DFT results

Compound & Space group & Theory & Result & experimental value \\
\hline
IrSi3BP4 & P1, no. 1 & PBE & theoretical direct gap E_g^dir 1.98 eV & - \\
Cs2AgPtCl5 & P4/mmm, no. 123 & HSE06 & theoretical direct gap E_g^dir 2.68 eV & - \\
ZnWTeO6 & I222, no. 23 & r2SCAN & theoretical direct gap E_g^dir 3.86 eV & - \\
CdS2O7 & C2/c, no. 15 & HSE06 & theoretical direct gap E_g^dir 5.97 eV & - \\
BaCdSiSe4 & Ama2 & HSE06 & theoretical direct gap E_g^dir 3.05 eV & - \\
Rb3AlF6 & Fm-3m, no. 225 & HSE06 & theoretical direct gap E_g^dir 8.49 eV & - \\
Cs2Na2PbTe4 & P42/mcm, no. 132 & HSE06 & theoretical direct gap E_g^dir 1.10 eV & - \\
Ti3O3N2 & Cmcm & r²SCANh & theoretical direct gap E_g^dir 2.70 eV; ρ 4.02 g/cm^3 & - \\
RhSbAs & P21/c, no. 14 & HSE06 & theoretical direct gap E_g^dir 0.75 eV & band gap = 0.4 eV (ceramic, 300 to 500 K, thermal gap, approximate, resistivity vs temperature) \\
Cu2AlBS4 & P-42m, no. 111 & HSE06 & theoretical direct gap E_g^dir 2.27 eV; ρ 3.72 g/cm^3; energy above the lowest-energy combination of other phases 72 meV atom⁻¹ & - \\
Na3Mo2Br9 & P-62m, no. 189 & r²SCAN+rVV10 & theoretical direct gap E_g^dir 2.35 eV & - \\
BeBrF & P-62m, no. 189 & r²SCAN+rVV10 & theoretical direct gap E_g^dir 6.36 eV & - \\